- Cs6Au2BrCl3 (space group C2/m): r2SCAN+SOC valence-band spin splitting 0.00 meV, linear-in-k valence-band spin-splitting parameter 0.00 eV Å, magnitude of the conduction-band spin splitting 0.00 meV, conduction-band spin-splitting constant α 0.00 eV Å
- K4SnTe2Se2 (space group Pnma): r2SCAN+SOC valence-band spin splitting 0.00 meV, linear-in-k valence-band spin-splitting parameter 0.00 eV Å, magnitude of the conduction-band spin splitting 0.00 meV, conduction-band spin-splitting constant α 0.00 eV Å
- C3H5N5O6 (space group P-1): r2SCAN+SOC valence-band spin splitting 0.00 meV, linear-in-k valence-band spin-splitting parameter 0.00 eV Å, magnitude of the conduction-band spin splitting 0.00 meV, conduction-band spin-splitting constant α 0.00 eV Å
- FrAuH2 (space group R-3m): r2SCAN+SOC valence-band spin splitting 0.00 meV, linear-in-k valence-band spin-splitting parameter 0.00 eV Å, magnitude of the conduction-band spin splitting 0.00 meV, conduction-band spin-splitting constant α 0.00 eV Å
- Li2CdGeO4 (space group Pmn21): r2SCAN+SOC valence-band spin splitting 0.00 meV, magnitude of the conduction-band spin splitting 0.00 meV
- KCaI3 (space group Cmcm): r2SCAN+SOC valence-band spin splitting 0.00 meV, linear-in-k valence-band spin-splitting parameter 0.00 eV Å, magnitude of the conduction-band spin splitting 0.00 meV, conduction-band spin-splitting constant α 0.00 eV Å
- PbTiO3 (space group C2/m): r2SCAN+SOC valence-band spin splitting 0.00 meV, linear-in-k valence-band spin-splitting parameter 0.00 eV Å, magnitude of the conduction-band spin splitting 0.00 meV, conduction-band spin-splitting constant α 0.00 eV Å
- TlMgAuSe2 (space group P2/c): r2SCAN+SOC valence-band spin splitting 0.00 meV, linear-in-k valence-band spin-splitting parameter 0.00 eV Å, magnitude of the conduction-band spin splitting 0.00 meV, conduction-band spin-splitting constant α 0.00 eV Å
- Ca2(OH)2BrCl (space group P3m1): r2SCAN+SOC valence-band spin splitting 0.00 meV, magnitude of the conduction-band spin splitting 0.00 meV
- Cs2LiScCl6 (space group Fm-3m): r2SCAN+SOC valence-band spin splitting 0.00 meV, linear-in-k valence-band spin-splitting parameter 0.00 eV Å, spin-orbit split-off energy of the conduction band 0.017 eV, magnitude of the conduction-band spin splitting 0.00 meV, conduction-band spin-splitting constant α 0.00 eV Å
- Ba3Sc2O5Br2 (space group I4/mmm): r2SCAN+SOC valence-band spin splitting 0.00 meV, linear-in-k valence-band spin-splitting parameter 0.00 eV Å, magnitude of the conduction-band spin splitting 0.00 meV, conduction-band spin-splitting constant α 0.00 eV Å
- RbPtAtO6 (space group P312): r2SCAN+SOC valence-band spin splitting 110 meV, magnitude of the conduction-band spin splitting 260 meV
- CaPb2Cl6 (space group P42/mnm): r2SCAN+SOC valence-band spin splitting 0.00 meV, linear-in-k valence-band spin-splitting parameter 0.00 eV Å, magnitude of the conduction-band spin splitting 0.00 meV, conduction-band spin-splitting constant α 0.00 eV Å
- haidingerite (CaHAsO4·H2O): r2SCAN+SOC valence-band spin splitting 0.00 meV, linear-in-k valence-band spin-splitting parameter 0.00 eV Å, magnitude of the conduction-band spin splitting 0.00 meV, conduction-band spin-splitting constant α 0.00 eV Å
- BaMg(SeO4)2 (space group R-3): r2SCAN+SOC valence-band spin splitting 0.00 meV, linear-in-k valence-band spin-splitting parameter 0.00 eV Å, magnitude of the conduction-band spin splitting 0.00 meV, conduction-band spin-splitting constant α 0.00 eV Å
- WMoSeS3 (space group P3m1): r2SCAN+SOC valence-band spin splitting 0.00 meV, magnitude of the conduction-band spin splitting 3 meV